Calculated properties

At the DFT-r2SCAN level, ZnTi2O [Cmcm, orthorhombic] shows a color coordinate difference a* − b* of -0.4.
According to DFT-r2SCAN, CoGa4Al [I4/mcm] has a color coordinate difference a* − b* of -1.7.
At the DFT-r2SCAN level, TiRu3O8 [Immm] shows a color coordinate difference a* − b* of 1.7.
At the DFT-r2SCAN level, CuHfGeAs [P4/nmm, tetragonal] shows a color coordinate difference a* − b* of -0.9.
According to DFT-r2SCAN, ZrHf4C4 [I4/m, tetragonal] has a color coordinate difference a* − b* of -7.5.
According to r2SCAN+rVV10, Sc3SbTe2 [Immm, orthorhombic] has a color coordinate difference a* − b* of 5.4.
According to DFT-r2SCAN, Al6Co [Cmcm, orthorhombic] has a color coordinate difference a* − b* of -3.2.
At the r2SCAN+rVV10 level, GaSc4Te3 [P2/c, monoclinic] shows a color coordinate difference a* − b* of -2.5.
At the r2SCAN+rVV10 level, InPt7Sb2 [I4/mmm, tetragonal] shows a color coordinate difference a* − b* of -3.9.
According to DFT-r2SCAN, In7La3 [Cmmm, orthorhombic] has a color coordinate difference a* − b* of -5.0.
According to r2SCAN+rVV10, SnCuTi [P63mc, hexagonal] has a color coordinate difference a* − b* of 5.7.
According to DFT-r2SCAN, Al2Co2Si [P-3m1, trigonal] has a color coordinate difference a* − b* of -12.
According to DFT-r2SCAN, Ga2Cr [P4/mmm, tetragonal] has a color coordinate difference a* − b* of 6.5.
At the DFT-r2SCAN level, SrLaCuSi3 [Cmmm] shows a color coordinate difference a* − b* of -1.2.
According to DFT-r2SCAN, Ga2Ti6C [P-3m1, trigonal] has a color coordinate difference a* − b* of 0.7.
At the DFT-r2SCAN level, Hf2Ga [I4/mcm] shows a color coordinate difference a* − b* of 10.5.
At the DFT-r2SCAN level, Hf2S (dihafnium sulfide) [P63/mmc, hexagonal] shows a color coordinate difference a* − b* of -1.5.